Q: What does DFT-PBE give for a (100) film of Ru2GeSi (about 10 Å thick, with Pd for the outermost Ge)?
A: The avg. NN distance rNN is 2.442 Å, the z_max − z_min of the atomic positions is 8.505 Å and the nearest-neighbour separation between a substitutional atom and the host film is 2.634 Å.

Q: What does DFT-PBEsol give for YPtCd(110) (I4mm, No. 107) (d_slab = 10.3 Å)?
A: The avg. NN distance rNN is 2.838 Å, the film thickness t from the outermost nuclear positions is 7.861 Å and the shortest interatomic distance d_min is 2.777 Å.

Q: What does DFT-PBEsol give for RuNi7Si4(100) (C2/m, No. 12) (d_slab = 15.2 Å)?
A: The avg. NN distance rNN is 2.303 Å, the film thickness t from the outermost nuclear positions is 14.82 Å and the shortest interatomic distance d_min is 2.238 Å.

Task: estimate the DFT-PBE result for a (001)-oriented surface of Pt (platinum) (Fm-3m, No. 225) (d_slab = 9.9 Å).
Answer: avg. NN distance rNN 2.775 Å, film thickness t from the outermost nuclear positions 7.813 Å and shortest interatomic distance d_min 2.770 Å

Q: What does DFT-PBE give for a slab cut parallel to the (0001) plane of Ag (metallic silver) (~14 Å thick, outermost Ag replaced by Ti)?
A: The avg. NN distance rNN is 2.909 Å, the z_max − z_min of the atomic positions is 11.95 Å and the nearest-neighbour separation between a substitutional atom and the host film is 2.894 Å.

Q: What does DFT-PBE give for the (110) surface of SrAg2 (Imma) (6.2 Å film)?
A: The avg. NN distance rNN is 2.957 Å, the film thickness t from the outermost nuclear positions is 5.456 Å and the shortest interatomic distance d_min is 2.814 Å.

Q: What does DFT-PBEsol give for PTaC2(11-20) (R3m, No. 160) (d_slab = 6.1 Å) (remark: doubtful: the cells may differ in a second way, such as a distortion that only some of them made, so their differences needn't come from the stated change)?
A: The avg. NN distance rNN is 1.870 Å and the shortest interatomic distance d_min is 1.780 Å.

Q: What does DFT-r2SCAN give for a (001)-oriented surface of wulfenite (lead molybdenum oxide) (d_slab = 6.0 Å)?
A: The avg. NN distance rNN is 1.886 Å, the film thickness t from the outermost nuclear positions is 4.697 Å and the shortest interatomic distance d_min is 1.725 Å.

Task: estimate the DFT-PBEsol result for Ti2HgSn(110) (Pmmm, No. 47) (d_slab = 7.3 Å).
Answer: avg. NN distance rNN 2.845 Å, film thickness t from the outermost nuclear positions 5.482 Å and shortest interatomic distance d_min 2.788 Å

Task: estimate the rVV10 result for a two-dimensional crystal of WSeTe (P6_3mc, No. 186) (1 ML).
Answer: avg. NN distance rNN 2.644 Å, z_max − z_min of the atomic positions 3.532 Å and unit-cell edge length a 3.469 Å

Q: What does DFT-PBEsol give for CoAuSb4(110) (P2/m, No. 10) (d_slab = 12.7 Å)?
A: The avg. NN distance rNN is 2.494 Å, the film thickness t from the outermost nuclear positions is 10.65 Å and the shortest interatomic distance d_min is 2.401 Å.

Q: What does DFT-PBEsol give for Mn2Fe3(001) (C2/m, No. 12) (d_slab = 4.4 Å)?
A: The avg. NN distance rNN is 2.379 Å, the film thickness t from the outermost nuclear positions is 3.561 Å and the shortest interatomic distance d_min is 2.371 Å.

Q: What does DFT-PBEsol give for Co2NiSi6(100) (I4/mmm, No. 139) (d_slab = 7.5 Å)?
A: The avg. NN distance rNN is 2.292 Å, the film thickness t from the outermost nuclear positions is 5.943 Å and the shortest interatomic distance d_min is 2.246 Å.

Task: estimate the r²SCAN+D3(BJ) result for a sheet of HfSeS (Cm) (2 layers).
Answer: avg. NN distance rNN 2.574 Å, z_max − z_min of the atomic positions 9.292 Å and average interlayer spacing 6.113 Å

Q: What does DFT-PBEsol give for α-quartz silicon(IV) oxide(0001) (d_slab = 9.1 Å)?
A: The avg. NN distance rNN is 1.595 Å, the film thickness t from the outermost nuclear positions is 8.160 Å and the shortest interatomic distance d_min is 1.525 Å.

Task: estimate the DFT-PBE result for the (11-20) surface of Hf2Zr2N3 (R3m) (4.8 Å film).
Answer: avg. NN distance rNN 2.111 Å, film thickness t from the outermost nuclear positions 3.222 Å and shortest interatomic distance d_min 2.009 Å

Q: What does DFT-r2SCAN give for YSc2N3(001) (Cmcm, No. 63) (d_slab = 4.7 Å)?
A: The avg. NN distance rNN is 2.136 Å, the film thickness t from the outermost nuclear positions is 2.556 Å and the shortest interatomic distance d_min is 2.081 Å.

Q: What does DFT-PBE give for NiAs-type AuSn(10-10) (d_slab = 11.5 Å)?
A: The avg. NN distance rNN is 2.840 Å, the film thickness t from the outermost nuclear positions is 9.719 Å and the shortest interatomic distance d_min is 2.816 Å.

Task: estimate the DFT-PBEsol result for PbSnSe2(11-20) (R-3m, No. 166) (d_slab = 4.3 Å).
Answer: avg. NN distance rNN 2.754 Å, film thickness t from the outermost nuclear positions 2.032 Å and shortest interatomic distance d_min 2.730 Å

Q: What does DFT-PBEsol give for the (010) surface of AuAlS3 (Cc) (22.5 Å film)?
A: The avg. NN distance rNN is 2.304 Å, the film thickness t from the outermost nuclear positions is 20.44 Å and the shortest interatomic distance d_min is 2.161 Å.

Task: estimate the DFT-PBEsol result for ordered Mg0.75Zn0.25S(11-20) (R-3m, No. 166) (d_slab = 3.6 Å).
Answer: avg. NN distance rNN 2.391 Å, film thickness t from the outermost nuclear positions 2.253 Å and shortest interatomic distance d_min 2.316 Å

Q: What does DFT-PBEsol give for the (100) surface of NiZnAl4 (I422) (9.1 Å film)?
A: The avg. NN distance rNN is 2.423 Å, the film thickness t from the outermost nuclear positions is 7.504 Å and the shortest interatomic distance d_min is 2.378 Å.

Task: estimate the DFT-r2SCAN result for Ti3CN2(010) (Cmmm, No. 65) (d_slab = 19.1 Å).
Answer: avg. NN distance rNN 2.096 Å, film thickness t from the outermost nuclear positions 17.25 Å and shortest interatomic distance d_min 2.005 Å

Q: What does DFT-PBE give for ordered NiS0.5Se0.5(11-20) (P-6m2, No. 187) (d_slab = 7.1 Å)?
A: The avg. NN distance rNN is 2.255 Å, the film thickness t from the outermost nuclear positions is 7.634 Å and the shortest interatomic distance d_min is 2.210 Å.

Task: estimate the rev-vdW-DF2 result for a two-dimensional crystal of graphite (carbon) (P6_3/mmc, No. 194) (number of layers: 5).
Answer: avg. NN distance rNN 1.424 Å, z_max − z_min of the atomic positions 13.26 Å and average interlayer spacing 3.316 Å

Task: estimate the DFT-PBE result for a slab cut parallel to the (111) plane of Li2Te (dilithium telluride) (~11 Å thick, outermost Li replaced by In).
Answer: avg. NN distance rNN 2.916 Å, z_max − z_min of the atomic positions 11.21 Å and nearest-neighbour separation between a substitutional atom and the host film 3.232 Å

Q: What does PBE+D3(BJ) give for a two-dimensional crystal of LaTe3 (lanthanum tritelluride) (Cmcm, No. 63) (number of layers: 2)?
A: The avg. NN distance rNN is 3.169 Å, the z_max − z_min of the atomic positions is 22.50 Å and the average interlayer spacing is 13.04 Å.

Q: What does DFT-PBE give for W2MoSi6(001) (C222, No. 21) (d_slab = 19.9 Å)?
A: The avg. NN distance rNN is 2.530 Å, the film thickness t from the outermost nuclear positions is 17.83 Å and the shortest interatomic distance d_min is 2.442 Å.

Task: estimate the DFT-PBE result for C54-titanium disilicide(001) (d_slab = 10.7 Å).
Answer: avg. NN distance rNN 2.527 Å, film thickness t from the outermost nuclear positions 8.585 Å and shortest interatomic distance d_min 2.499 Å

Task: estimate the DFT-PBE result for the (110) surface of chalcopyrite CuInSe2 (I-42d) (8.3 Å film).
Answer: avg. NN distance rNN 2.443 Å, film thickness t from the outermost nuclear positions 6.712 Å and shortest interatomic distance d_min 2.341 Å

Task: estimate the DFT-PBE result for Hf2ZrCN2(001) (I4/mmm, No. 139) (d_slab = 13.9 Å).
Answer: avg. NN distance rNN 2.252 Å, film thickness t from the outermost nuclear positions 11.66 Å and shortest interatomic distance d_min 2.173 Å

Task: estimate the DFT-PBE result for Sb2STe2(010) (C2/m, No. 12) (d_slab = 8.3 Å).
Answer: avg. NN distance rNN 2.631 Å, film thickness t from the outermost nuclear positions 9.379 Å and shortest interatomic distance d_min 2.442 Å